| Compound | System | Theory | Remark | q(Rh) (Hirshfeld, product) [e] |
|---|---|---|---|---|
| gas-phase oxidative addition Rh(C₂H₄)(acac) + PH₃ → RhH(C₂H₄)(acac)(PH₂), acac = pentane-2,4-dionate | acac: acetylacetonate | ωB97X-D3(BJ) | the bond is only partly broken in the product | 0.29 |
| gas-phase oxidative addition Rh(hfac)(CO) + SiH₂Cl₂ → RhH(SiHCl₂)(hfac)(CO) | hfac: hexafluoroacetylacetonate | ωB97X-D3(BJ) | - | 0.29 |
| formation of RhH(SiCl₃)Cl(CO)₂ from RhCl(CO)₂ and SiHCl₃ by gas-phase oxidative addition | - | ωB97X-D3(BJ) | - | 0.19 |
| formation of RhH(PH₂)Cl(PF₃) from RhCl(PF₃) and PH₃ by gas-phase oxidative addition | - | ωB97X-D3(BJ) | a species has a lower, rearranged form | 0.24 |